At the r²SCAN+rVV10 level, Hf3TeSe8 [R-3m] shows a lowest optical-branch frequency at the BZ center (negative for an imaginary mode) of 35.63 cm-1.